Simulation summary

rev-vdW-DF2 run on AlF2I* → AlFI* + F* on the Al-terminated NiAl(100) surface finished: Al-F bond length in the transition state (breaking bond) = 2.87 angstrom, ν‡ (magnitude of the imaginary frequency, fixed slab) = 43 cm^-1, net charge on the adsorbate at the saddle point (Bader partitioning) = -1.46 e, ZPE difference between transition state and initial state = -0.02 eV
rev-vdW-DF2 run on Al(CH3)F–F bond-breaking step Al(CH3)F2* → Al(CH3)F* + F* on Al-terminated D023-ZrAl3(110) finished: Al-F bond length in the transition state (breaking bond) = 3.25 angstrom, ν‡ (magnitude of the imaginary frequency, fixed slab) = 79 cm^-1, net charge on the adsorbate at the saddle point (Bader partitioning) = -1.42 e, ZPE difference between transition state and initial state = -0.03 eV